DFT results

r²SCAN gives Sr₂Pt₆SbAs (space group Pmmn) a modulus of the antimony nuclear quadrupole coupling e²Qq/h of 112 MHz, a highest nuclear quadrupole resonance frequency of antimony of 31.9 MHz, an EFG V_zz (As) of -4.77 ×10²¹ V/m², an EFG asymmetry parameter η at the As site of 0.25, a modulus of the arsenic nuclear quadrupole coupling e²Qq/h of 35.9 MHz and a highest nuclear quadrupole resonance frequency of arsenic of 18.1 MHz.
r²SCAN predicts that YMg₂Zn₄ (space group Immm) has a Fermi-level DOS projected onto Y 4d orbitals (per eV per Y atom) of 1.16 and a Fermi-level DOS projected onto Zn 3d orbitals (per eV per Zn atom) of 0.009.
r²SCAN predicts that LaRhZn (space group Pnma) has a volume-normalised absorption cross-section of a small spherical particle in water over 400–700 nm of 13 μm²/μm³ and a volume-normalised absorption cross-section of a small spherical particle in water over 700–1350 nm of 5.7 μm²/μm³.
r²SCAN gives TbMo₆Se₈ Chevrel phase a single-crystal elastic constant C11 of 111 GPa, a single-crystal elastic constant C12 of 48.3 GPa, a single-crystal elastic constant C13 of 56.8 GPa, a single-crystal elastic constant C33 of 209 GPa, a single-crystal elastic constant C44 of 46.4 GPa and a single-crystal elastic constant C14 of 11.4 GPa.
r²SCAN predicts that Nb₂RuIr (space group P4/mmm) has an interband imaginary permittivity ε″ at 3 eV of 26 and an interband imaginary permittivity ε″ at 5 eV of 15.
r²SCAN gives recoil-free γ-ray resonance absorption by tin-119 in Sr₂NiSn₃ (space group Fmmm) a mean isomer shift δ with respect to CaSnO₃ or SnO₂ of 1.97 mm/s.
r2SCAN+U predicts that Mg₂Cr₂O₇ (space group P-1) has a single-crystal elastic constant C24 of 9.9 GPa, a single-crystal elastic constant C25 of -2.3 GPa, a single-crystal elastic constant C26 of 9.4 GPa, a single-crystal elastic constant C34 of 8.1 GPa, a single-crystal elastic constant C35 of -3.9 GPa and a single-crystal elastic constant C36 of -7.1 GPa.
r²SCAN gives ScZr5Rh6 (space group Cmmm) a DOS at E_F of 0.88 per eV per atom.
r2SCAN+rVV10 gives alpha-MgCl2 (space group R-3m) an incompressibility of 24 GPa.
r2SCAN+U shifted to the HSE06 gap gives La₃VO₆ (space group Cmc2₁) a computed absorption onset relative to the band gap of 0.23 eV, a threshold energy for direct absorption of 10 per micrometer of 6.03 eV, a direct-transition absorption coefficient α(589 nm) of 0.00 per μm and a maximum theoretical PV efficiency for a 0.5-micrometer-thick absorber (direct absorption only) of 5.9 %.
r²SCAN predicts that Au₂Ge₂Bi (space group I4/mmm) has an Au 5d orbital occupancy per atom of 9.6, an occupied Au 5d band center relative to the Fermi level of -5.10 eV, a Ge 4s orbital occupancy per atom of 1.7, an occupied Ge 4s band center relative to the Fermi level of -8.00 eV, a Ge 4p orbital occupancy per atom of 2.6 and an occupied Ge 4p band center relative to the Fermi level of -4.12 eV.
r2SCAN+U predicts that LiCuSbO₄ (space group Imma) has a computed E_g^dir of 2.36 eV and a computed fundamental gap including spin–orbit effects of 2.17 eV.